Calculated properties

Pd2Ir2GeSi [P-6m2] | LDA | volume: 13.7 Å^3/atom